DFT results

At the r2SCAN+rVV10 level, Ba2Pt intermetallic (space group Fm-3m) shows a magnetic moment of 0.0 Bohr magnetons per atom.
At the HSE06+D3 level, MgSnSb2Br4 (space group P3m1) shows a magnetic moment of 0.0 Bohr magnetons per atom.